Calculated properties

With r2SCAN+rVV10 on r2SCAN geometries, we obtain for the recoil ejection of O from the surface of reconstructed a-HfO2 surface with F (O bonded to 2 Hf atoms of the slab and 2.49 Å lower than the highest atom, initial velocity along the outward normal, 1.19 nm² supercell, T = 0 K) (remark: not checked against measurements; a learned potential made the glass) an energy cost of removing a neutral oxygen atom with all atomic positions fixed of 10.20 eV.